{"formula": "Ni3Sb", "sg": "Pm-3n, #223", "case": "neutral interstitial nitrogen atom (N_i), 32-site supercell, μ_Ni at the Ni-rich limit", "xc": "r²SCAN", "formation energy [eV]": 1.54}
{"formula": "LiBa5Nb4O15", "sg": "R-3m", "xc": "PBEsol+DMFT", "largest lasting moment of a d shell in the paramagnet [μB]": 0.215, "largest instantaneous moment of a d shell [μB]": 1.414}